compound, space group, case, functional, remark, result
In6Al7, R-3m, "(10-11) surface, 14.3 Å film", HSE06, doubtful: it includes the strain energy of another functional's geometry, surface energy 0.62 J/m2
PbSeO4, P21/c, "(001) surface, 10.5 Å film", r²SCAN, -, surface energy 0.30 J/m2
Zn2Sn2GeO8, C2/m, -, MACE-MPA-0 (machine-learned potential), -, lowest optical phonon at the zone centre (negative if imaginary) 85.28 cm⁻¹
NaI3O8, P-4, "P substituting for O (site 4 of 4), 6.25% P", M08-SO, -, computed widest gap near the Fermi level 3.973 eV; computed gap between filled and empty levels 3.973 eV; net spin moment of the cell 1 μB; largest spin moment on one atom 0.388 μB
MoIr₈, -, "(100)-oriented slab, roughly 8 Å in thickness, a {110} face of the cubic parent, outermost iridium substituted with palladium", HSE06, -, computed band gap 0.00 eV
Ni3Cu2Ga, Cmmm, "(100) surface, 7.3 Å film", HSE06, -, computed band gap 0.00 eV
Ce₃UB₃C₅, "Pmm2, #25", -, PBEsol, -, density of states within about 0.4 eV of the Fermi level 0.813 states/eV per atom
AlB2-type vanadium diboride, "P6/mmm, #191", "gadolinium-on-vanadium substitution (Gd_V), substituted fraction x = 1/8", PBEsol, -, density of states within about 0.4 eV of the Fermi level 0.406 states/eV per atom; spin polarisation near the Fermi level -5.62 %; net spin moment of the cell 6.556 μB; largest spin moment on one atom 6.738 μB
TaNbVW, F-43m, "(110) surface, 11.2 Å film", LDA, -, computed band gap 0.00 eV
KNaGdTaO5, P4/nmm, "(100) surface, 5.6 Å film", r²SCAN, -, ionization energy 5.08 eV
USOCl₂, "R3m, #160", -, MS2, doubtful: it includes the strain energy of another functional's geometry, energy of mixing from UO2Cl2 and US2Cl2 in the R-3m structure 12.24 meV/atom
FeRh₂Ge, "I4/mmm, #139", -, r²SCAN, without LO-TO splitting, highest zone-center phonon frequency 229 cm-1
Si₄C, "Imm2, #44", "arsenic-on-silicon substitution (As_Si) (site 2 of 5), substituted fraction x = 1/40", PET-OMAD-S (machine-learned potential), -, substitution energy 1.33 eV
MgRhNiIn, "F4̄3m, #216", "(110)-oriented surface, 4.4 Å thick layer", PET-OMat-S (machine-learned potential), -, surface energy 1.12 J/m2
MgCd3Se3Te, P3m1, -, PBEsol, -, hole mass (harmonic mean over directions) 0.218 m_e; shear modulus (Hill average) 14.04 GPa; Young's modulus (Hill average) 38.29 GPa; elastic constant C11 67.84 GPa; elastic constant C12 39.87 GPa
InAuCuBi, P3m1, "neutral Cu vacancy, 36-atom cell", r²SCAN, -, density of states within about 0.4 eV of the Fermi level 0.371 states/eV per atom